DFT (r2SCAN) predicts that GaAs (space group F-43m) (under (110)[001] shear, all other stress components relaxed) has a true (Cauchy) shear stress when sheared by 21% of 11.6 GPa, a true (Cauchy) shear stress when sheared by 24.5% of 13.0 GPa, a true (Cauchy) shear stress when sheared by 28% of 14.0 GPa, a true (Cauchy) shear stress when sheared by 31.5% of 14.3 GPa, a true (Cauchy) shear stress when sheared by 33.2% of 14.0 GPa and a true (Cauchy) shear stress when sheared by 35% of 13.4 GPa.
rev-vdW-DF2 on r2SCAN+rVV10 geometries gives the reaction Si-OH + H2 → Si-H + H2O of one molecule with one Si-OH bond in amorphous SiO2 network averaging 1/6 OH group per Si atom (model stoichiometry Si36O75H6) (single typical site, bond length 1.62 Å, target Si coordination: 4 O, leaving O coordination: 1 H and 1 Si, angle to the bond at O: 124°) (remark: the same calculation in r2SCAN+rVV10 missed its lab check on reaction energies; the glass is a bond-switching model) an energy change on reaction (starting from the free gas and the empty glass, by-product lost to the gas phase, negative if energetically favoured) of 1.10 eV.
PBEsol + a wind-force scattering model gives the hop of a single Ni impurity into an adjacent Mo vacancy in Mo (space group Im-3m) (jump vector (0.5, 0.5, 0.5) in fractional coordinates, jump length 2.73 Å) (remark: the same calculation in r2SCAN missed its lab check; its sign is often wrong in transition metals) a wind effective charge–resistivity product K for current along the hop direction (negative if the atom is pushed with the electrons) of -124 μΩ·cm.
ωB97M-V//ωB97X-D3(BJ) gives the pre-reaction complex of the gas-phase ligand exchange SiCl(CH3)3 + BH3 → SiH(CH3)3 + BH2Cl (in the singlet electronic state) (remark: not checked against measurements) an enthalpy at 298 K with respect to the infinitely separated reactants of -24.7 kJ mol⁻¹.
HSE06 on r2SCAN geometries predicts that a Ga atom (bonded to 5 O; 3.86 Å from the defect) at an O vacancy (charge 0; the missing O was bonded to 1 Ga and 2 Zn; nearest metals Zn at 1.4 Å, Zn at 1.6 Å, Ga at 1.6 Å, Zn at 3.5 Å and Ga at 3.6 Å) in reduced-density amorphous InGaZnO4 (ρ = 5.24 g cm⁻³) (remark: such values missed their lab check; a learned potential made the glass; the sign means little, as η is near 1) has a ⁷¹Ga quadrupolar coupling constant C_Q of -8.7 MHz.
LDA on r2SCAN+rVV10 geometries gives a zero-bias junction of w-GaN(0001) with Ta-terminated TaC(111) on both sides (B1-phase TaC strained in plane to the film's lattice parameters, 8 cation layers in the film, monodomain) (remark: the same calculation in HSE06 missed its lab check; an interface reacted; a band edge is near the Fermi level in r2SCAN+rVV10, so carriers may spill into the film; in GaN, electron barriers came out too high and hole barriers too low) an E_C − E_F at the interface that the polarisation points away from of 0.39 eV, an n-type Schottky barrier with polarisation pointing towards the interface of -0.02 eV, an E_F − E_V at the interface that the polarisation points away from of 1.59 eV and a Schottky barrier for holes Φ_Bp (P toward the contact) of 1.99 eV.
DD-RSH-CAM predicts that interstitial Ta (Ta_{i}) in galena (PbS) (remark: a lower state may be missing; a further charge may be stable; this method missed its lab check) has a most positive stable charge state of 5 e and a minimum stable charge q_min of 0.00 e.
r2SCAN+rVV10 gives the reaction Si-O + NH3 → Si-NH2 + H-O of one molecule with one Si-O bond in organosilicate glass (SiCOH) with one methyl group to each Si (modelled as Si22C22O33H66) (at one 1.63 Å bond picked for a low transition state, with the attacked Si bonded to 3 O and 1 C, and the leaving O to 2 Si at an angle of 140° to the bond, with the molecule beside it, before it reacts) (remark: the glass is a bond-switching model; other bonds change too) a QTAIM charge of the attacked Si center of 3.16 e, a net atomic charge of the leaving O from Bader analysis of -1.64 e, a Bader charge of the molecule-derived N of -1.28 e and a QTAIM charge of the transferred H atom of 0.43 e.
optB86b-vdW predicts that a bilayer of H-WSTe (S-W-Te from the bottom) on WSe2 in AbA AcA stacking (stacking order: bottom → top, anions: uppercase, in-plane lattices: strained to match) (remark: not checked against measurements) has an electrostatic potential step Δφ across the slab (vacuum above minus below) of 1363.8 mV.
r2SCAN+rVV10 predicts that wurtzite AlN with 2.08% Be on the cation sublattice and 2.08% O on the anion sublattice (cell and ions relaxed to zero stress, single Al47BeN47O SQS cell) (remark: not checked against measurements) has an a lattice parameter of 3.101 Å and a c lattice parameter of 4.961 Å.
ωB97M-V//PBE0-D3(BJ) predicts that the gas-phase reaction [Mo(OMe)5]2 → 2 Mo(OMe)5 (remark: not checked against measurements; spin-contaminated; a ground state's spin is unsure) has a Δ_dissH(298 K) of 140.3 kJ mol⁻¹, a Gibbs free energy of reaction at 298 K and 1 bar of 64 kJ mol⁻¹, a Gibbs free energy of reaction at 500 K and 1 bar of 13 kJ mol⁻¹ and a Gibbs free energy of reaction at 700 K and 1 bar of -36 kJ mol⁻¹.
transition-state theory on HSE06-D3(BJ)//r2SCAN+rVV10 predicts that the reaction O-H* + Hf(NMe2)4 → O-Hf(NMe2)3* + HNMe2 (Hf(NMe2)4 = tetrakis(dimethylamido)hafnium) at a full inhibitor layer of benzenethiol (bound by PhSH + OH* → C6H5S* + H2O; 4.2 per nm²) on amorphous HfO2 with 6.7 OH per nm² (1.19 nm² cell, gas at 10 Pa) (remark: not checked against measurements; from a constrained structure, not a true saddle; one patch of a glass that a learned potential made; with estimated vibrations) has a common logarithm of the forward reaction rate coefficient (per second, from the adsorbed state) at 250 °C of -20.4.
ωB97M-V//r2SCAN+rVV10 predicts that SF4 on an amorphous Al2O3 film surface with [OH] = 7.2 nm⁻² (coverage 0.90 per nm², reacted: split into SOF2 (with O from the surface, unbound), HF (with H from the surface, unbound) and F (on Al), 2 S-F bonds opened) (remark: not checked against measurements; one small patch, and a learned potential made the glass; the surface is metastable, as it has a lower form; other products may be lower) has a reactive adsorption energy from the gas (negative if exothermic) of -2.97 eV.
CCSD(T)//ωB97X-D3(BJ) predicts that the gas-phase dissociative electron attachment e⁻ + SiO(OH) → Si(OH) + O⁻ (remark: not checked against measurements) has a minimum energy thermochemically required for the reaction at 0 K of 4.26 eV.
DFT (r2SCAN) gives an In atom (bonded to 6 O; to 5 O without the defect; 3.79 Å from the defect) at an O vacancy holding two H (charge 0; as two H on metals; the missing O was bonded to 3 In; nearest metals In at 1.9 Å, In at 2.1 Å, In at 2.1 Å, In at 3.7 Å and In at 3.7 Å) in amorphous In-Ga-O with In:Ga = 3:1 (remark: not checked against measurements; a learned potential made the glass; with the core hole its sign may differ) an initial-state ΔBE(In 1s) vs. the In mean in the defect-free film of 0.10 eV and an initial-state In 1s core-level shift (CLS) from the same atom's binding energy in the pristine structure of 0.05 eV.
transition-state theory on r2SCAN+rVV10 gives the reaction SiH2Cl2(g) → SiHCl2* + H* (dissociative adsorption) at the two atoms of one dimer (bare Si and bare Si) on clean Si(001)-2×1 with one As atom at the nearest top-layer site of the same type, not bonded to the site (slab model with a 2.36 nm² lateral cell) (remark: this method missed its lab check on barriers) a log10 k (s⁻¹) for barrier crossing from the adsorbed state, 800 °C of 11.3 and a log10 k (s⁻¹) for barrier crossing from the adsorbed state, 1000 °C of 11.4.